With r2SCAN+rVV10, we obtain for monoclinic YAt3 [C2/m] a shortest Y–At bond length of 3.12 angstrom.
Calculations on a pair made of a Cd vacancy defect and a Cd vacancy defect (Vac_Cd–Vac_Cd) in cadmium(II) telluride (CdTe) with r²SCAN (remark: v_Cd–v_Cd can rearrange into a lower defect) yield a metastable (-/2-) level relative to the valence band maximum of 0.34 eV.